cubic Ti₁₅Mn₈Co₈Ga [F4̄3m, cubic] | r2SCAN | bulk modulus K: 199 GPa
tetragonal NbFe₁₂Co₃Be₃₂ [I4̄m2, tetragonal] | r2SCAN | bulk modulus K: 153 GPa
Ta11Au2C9 [R3m] | r2SCAN | bulk modulus K: 279 GPa
V3MnB8 [P6/mmm] | r2SCAN | bulk modulus K: 255 GPa
orthorhombic Li₃Co₄Ni₃Ga₈ [Cmmm, orthorhombic] | PBEsol | bulk modulus K: 128 GPa
trigonal TaOsC [P3, trigonal] | PBEsol | bulk modulus K: 341 GPa
trigonal BaCo₃N₂ [P3̄m1, trigonal] | PBEsol | bulk modulus K: 66 GPa
ScCo2Sn [I4/mmm] | r2SCAN | bulk modulus K: 138 GPa
tetragonal MnIrPt [P4mm, tetragonal] | r2SCAN | bulk modulus K: 229 GPa
tetragonal ThCo₂ [I4₁/amd, tetragonal] | r2SCAN | bulk modulus K: 111 GPa
hexagonal NaCrTe₂ [P6₃/mmc, hexagonal] | r2SCAN | bulk modulus K: 39 GPa
monoclinic Bi₂MnO₄ [P2₁/c, monoclinic] | r2SCAN | bulk modulus K: 36 GPa
cubic HfTaFe₄ [F4̄3m, cubic] | r2SCAN | bulk modulus K: 178 GPa
orthorhombic ordered Sr₂Hf₀.₅Ti₀.₅O₄ [Cmmm, orthorhombic] | r2SCAN | bulk modulus K: 136 GPa
trigonal ordered Co₂Ge₀.₅Si₀.₅ [P3m1, trigonal] | r2SCAN | bulk modulus K: 202 GPa
trigonal SrOs₂O₆ [P3̄1m, trigonal] | r2SCAN | bulk modulus K: 105 GPa